Simulation summary

r2SCAN run on monoclinic NaOH (P21/m), Ba substituting for Na, 12.5% Ba finished: mean dopant-site bond length (CN = 11) = 2.896 Å, relative change in volume per atom = 42.68 %
PBEsol run on Ag3In4 (Amm2, #38), Cd_In (11-fold site), 25% Cd finished: mean dopant-site bond length (CN = 11) = 3.060 Å, relative change in volume per atom = -2.541 %